Computed values

A surface Co atom (bonded to 9 Co, and to O of the adsorbate; 0.2 Å above the adsorbate-free surface's top heavy atom; one of 2 alike) beside intact adsorbed O3 on bare Co(0001) (coverage 1.19 per nm²) was studied in RPBE ΔSCF on r2SCAN+rVV10 geometries (remark: at best metastable, as a reacted form is lower; about the mean of a spin-split line), where its core-level Co 2p3/2 binding-energy shift (relative to the substrate's own line) equals 0.08 eV.